{"compound": "bare In0.5Ga0.5As(110)", "system": "recoil ejection of In from the surface, kick along the outward normal to the In atom, which has 3 In-As bonds to the surface and lies 0.71 Å below the highest atom, 1.46 nm² cell at 0 K, one trajectory after a recoil of 6.059 eV", "method": "r2SCAN molecular dynamics", "F_restoring on In at t = 147.81 fs [eV/Å]": 0.89, "F_restoring on In at t = 179.23 fs [eV/Å]": 0.81, "F_restoring on In at t = 208.63 fs [eV/Å]": 0.62, "F_restoring on In at t = 244.63 fs [eV/Å]": 0.27}